DFT results

r²SCAN gives tetragonal TiTa₄Fe₅ (space group P4/mmm) a shortest Ta–Fe distance of 2.62 Å and a shortest Ti–Fe distance of 2.62 Å.